First-principles data

formula, case, theory, remark, min. Hf-F bond distance [Å], longest Hf–F bond [Å], min. Hf-O bond distance [Å], longest Hf–O bond [Å]
F-terminated m-HfO2(-111) (18.3 F nm⁻²), "surface Hf atom (bonded to 4 F and 4 O; 2.2 Å below the adsorbate-free surface's top heavy atom) beside intact adsorbed trisilylamine, adsorbate coverage of 0.76 per nm²", r2SCAN+rVV10, "the surface is metastable, as it has a lower form; a bond of the surface opens", 1.90, 2.22, 2.10, 2.41